Simulation summary

* Ge4SeS3 (P-1), interstitial Ar atom (Ar_{i}), an ordered alloy: HSE06 (remark: the guest may have taken a host atom's site; this charge state isn't settled) d_min(Ar–Ge), q = 0 3.08 Å, d_min(Ar–Ge), q = -2 3.00 Å
* transition structure for formation of GaH(C2H5)2 and GeH3CH2CH3 via gas-phase ligand exchange of Ga(C2H5)3 with GeH4, singlet path: ωB97X-D3(BJ) incipient Ge–C bond distance 2.36 Å, Mayer bond order of the developing germanium–carbon bond 0.48
* interstitial H in amorphous In-Ga-Mg oxide (In:Ga:Mg = 1:1:1), mean over sites, Fermi level at the conduction band minimum, against ½H2: r²SCAN (remark: a learned potential made the glass; not checked against measurements) E^f (q = +1) -0.42 eV, E_f (q = -1, hydride only at q = -1) 0.95 eV
* AlCpCl adsorbed on Al/Ru-terminated RuAl(110): r²SCAN+rVV10//rev-vdW-DF2 (remark: the same calculation in rev-vdW-DF2 missed its lab check; an adsorbate's ring lies on the surface, and has nearly left its metal; some starts fell apart, so it may be short-lived; the slab's lower magnetic state isn't used) reaction energy to form it from solid aluminum and gaseous CH4, HCl and H2 2.42 eV
* the reaction Sc(cyclo[CCHCHCHCH])Cp2* → ScCp2* + cyclo[CCHCHCHCH]* on Al/Sc-terminated Al3Sc(111): harmonic transition-state theory on RPBE//rev-vdW-DF2 (remark: the surface itself rearranges; an adsorbate's ring lies on the surface, and has nearly left its metal) log10(k_f/s⁻¹) at 200 °C 5.6, log10(k_f/s⁻¹) at 300 °C 6.8, log10(k_f/s⁻¹) at 400 °C 7.6
* 3C-SiC (F-43m), C on Si's site next to C on Si's site, 3C polytype, charge +2, Cs symmetry, local vibrational mode: the highest of 6, mainly a stretch of C-C: HSE06 at r²SCAN's lattice (remark: the structure may be metastable in r2SCAN) harmonic vibrational frequency 1197 cm^-1
* bare (111)-oriented platinum surface, ordered monolayer of the phosphonic acid C11H25O4P (R-PO(OH)2 → RPO3H* + ½ H2, R = 11-hydroxyundecyl), 3.75 molecules per nm², 1 per cell: rev-vdW-DF2 (remark: this kind of calculation missed its lab check; such tilts were far too large) inclination of the molecular tails to the surface normal 50 °
* rhombohedral BaTiO3, substitutional Pt on the Ba site (Pt_{Ba}): G0W0 from r²SCAN + r²SCAN relaxation energies (remark: spin-orbit coupling matters here, and is left out; less sure for a partly filled d or f shell; a charge may not be stable; the host's gap is unsure; not converged with the cell's size; not checked against measurements) E(1+/2+) - E_VBM 1.36 eV, E(0/1+) - E_VBM 1.60 eV
* H-terminated Si(100)-(2×1) (one H per dimer atom), etch step I2(g) → I (held as an anion, near the surface but with no covalent bond to it) + I (on a further Si), with the surface's Si-Si parted, and Si-H formed (the first reaction of I2 near the Si-Si back bond of (*Si)SiI3; once the site has reacted with 2 HI), 1.18 nm² cell: r²SCAN+rVV10 (remark: this method missed its lab check on barriers; another bond may react more easily; the saddle covers only part of the step) energy barrier from the adsorbed reactants to the transition state 1.03 eV, E_TS (relative to separated reactants) 0.52 eV, energy barrier for the reverse reaction 0.41 eV, E_a,overall (largest value of later-state energy minus earlier-state energy) 1.03 eV
* SiH3Cl* → SiH2Cl* + H* step on Si-terminated TaSi2(10-12) at a N(CH3)2 precoverage of 3.9 nm⁻², 1.53 nm² cell: harmonic transition-state theory on optB88-vdW//rev-vdW-DF2 (remark: the same calculation in rev-vdW-DF2 missed its lab check on clean surfaces' barriers; the saddle has no imaginary mode on a rigid slab; the layer rearranges into a higher form than its reference, and a lower one may exist; any barrier to entering the layer is left out) log10 of the reactive sticking probability at 300 °C, assuming no blocking by the layer -3.1
* amorphous phase of In-Ga-Zn-O with 3:1:1 cation stoichiometry, In atom (bonded to 5 O; 3.67 Å from the defect) at an O vacancy with one H 2.2 Å away (charge -1; as H on metal; the missing O was bonded to 2 In and 1 Zn; the metals nearest to the vacant site are In at 1.6 Å, Zn at 1.7 Å, In at 2.4 Å, Ga at 3.3 Å and In at 3.5 Å): LAK on r²SCAN geometries (remark: such values missed their lab check, which had only other elements; a learned potential made the glass; it may ionize in a larger cell; metals trap two of the electrons, and in HSE06 such forms are almost never as stable as charge +1) quadrupole coupling constant C_Q of ¹¹⁵In 304 MHz
* α-quartz SiO2(0001) with 9.7 geminal silanols per nm², etch step (*O)2Si(OH)2 + HCl(g) + H2O(g) → (*O)2SiCl(OH) + H2O(g) + H2O(g) (HCl replacing OH, with H2O as the proton's relay), 1.44 nm² cell: HSE06-D3(BJ)//r²SCAN+rVV10 (remark: r2SCAN+rVV10 missed its lab check on barriers; a higher saddle may lie on the way; the saddle covers only a later part of the step; the saddle covers only part of the step) transition-state energy relative to the adsorbed products 0.53 eV